{"compound": "β-Ga2O3 (C2/m) with 2.78% I occupancy of the O sublattice (N_I = 1.6×10²¹ cm⁻³)", "system": "periodic array of neutral dopants, site beside 3 Ga (1 of them tetrahedral), at the undoped r2SCAN lattice, no spin-orbit coupling", "method": "LAK on r²SCAN geometries", "remark": "not checked against measurements; forms that distort the whole host were lower; the valence band edge is ill-defined", "theoretical mean energy of the in-gap impurity band above the valence band maximum [eV]": 0.50, "theoretical E_bottom(in-gap impurity band) − EV [eV]": 0.14, "theoretical maximum energy of the in-gap impurity band (IB), referenced to Ev [eV]": 0.84, "proportion of in-gap impurity band states occupied by electrons [%]": 100, "fraction of the in-gap impurity band localized on I [%]": 37, "contribution of the atoms neighboring I to the in-gap impurity band [%]": 4}
{"compound": "BN", "space_group": "F-43m", "system": "vacancy of B next to a vacancy of N, charge +1, spin 1/2, about Cs symmetry, nucleus: N with 3 B at 1.52 Å, with the most spin", "method": "HSE06", "smallest-magnitude principal value of the ¹⁴N hyperfine tensor [MHz]": 22.0, "nitrogen-14 hyperfine interaction tensor eigenvalue with the middle absolute value [MHz]": 22.2, "¹⁴N hyperfine A-tensor eigenvalue with the largest absolute value [MHz]": 124, "core-polarization contribution to the ¹⁴N isotropic hyperfine coupling constant [MHz]": -33.6}
{"compound": "4H-SiC", "space_group": "P63mc, hexagonal", "system": "magnesium–vacancy complex (Mg_{Si}–V_{C}), 4H phase, S = 1/2 center at the Si h site and C k site, net charge +1 e, local symmetry close to C1", "method": "r²SCAN on HSE06 geometries", "integrated spin density summed over all C sites [electrons]": 0.91, "integrated spin density summed over all Mg sites [electrons]": 0.05, "integrated spin density summed over all Si sites [electrons]": 0.04}
{"compound": "gaseous TeO2Br2", "system": "name: dibromodioxotellurium", "method": "B2GP-PLYP-D3(BJ)//ωB97X-D3(BJ)", "remark": "not checked against measurements", "IE_v [eV]": 11.47, "adiabatic ionisation potential (AIP) [eV]": 10.79, "vertical electron affinity EA_v [eV]": 2.46, "adiabatic electron affinity EA_ad [eV]": 3.74, "vertical electron detachment energy of the anion [eV]": 4.45}
{"compound": "formation of cyclo[C(CHC)CHCHCHCH]* and H* from cyclo[C(CHCH)CHCHCHCH]* on the Ni(111) facet", "method": "harmonic transition-state theory on rev-vdW-DF2", "remark": "this method missed its lab check on barriers", "log10 of the forward rate constant in s⁻¹ at 200 °C": 8.1, "log10 of the forward rate constant in s⁻¹ at 300 °C": 9.0, "log10 of the forward rate constant in s⁻¹ at 400 °C": 9.6, "log10(k_rev/s⁻¹) at 300 °C, per site at unit coverages": 8.1}
{"compound": "CH3-functionalized a-SiO2 with 4.1 Si-CH3 sites per nm²", "system": "C atom (bonded to 3 H and Al; one of 2 alike) of intact adsorbed AlMe2(OiPr), adsorbed at a surface density of 0.69 × 10¹⁴ per cm²", "method": "r²SCAN+rVV10", "remark": "one small patch, and a learned potential made the glass", "C–H bond length [Å]": 1.09, "C–Al bond length [Å]": 1.92, "height h above the top non-H atom of the adsorbate-free slab [Å]": -1.0}
{"compound": "the reaction Al(N(CH3)2)(acac)* → Al(acac)* + N(CH3)2* on Al-terminated θ-CuAl2(001)", "system": "acac: acetylacetonate", "method": "harmonic transition-state theory on r²SCAN+rVV10//rev-vdW-DF2", "remark": "the same calculation in rev-vdW-DF2 missed its lab check on barriers; the surface itself rearranges", "log10(k_rev/s⁻¹) at 300 °C, per site at unit coverages": 9.6}
{"compound": "alpha-Al2O3", "system": "silicon–vacancy complex (Si_{Al}–V_{O}), charge -2, spin 1/2, about C1 symmetry, nucleus: Al with 5 O at 1.79 to 2.16 Å, 2.33 Å from the atom with the most spin", "method": "PBEsol on HSE06 geometries", "²⁷Al nuclear quadrupole coupling constant (NQCC) [MHz]": -14.1, "integrated spin magnetization in the atom's Voronoi volume [electrons]": 0.050}